Simulation summary

PET-OMAD-S+D3(BJ) (machine-learned potential) gives Al₄MgAs₄Se (R3m, #160) a volume per atom of 22.8 Å3/atom.
DFT-HSE06 predicts that CaK₂H₃F (Immm, #71) (+1% biaxial strain parallel to (001)) has a volume per atom of 19.9 Å3/atom.
DFT-PBEsol predicts that GaLaOSeS (P2₁/m, #11) has a volume per atom of 18.8 Å3/atom.
DFT-PBEsol gives In₃CuBa (I4̄m2, #119) a volume per atom of 26.1 Å3/atom.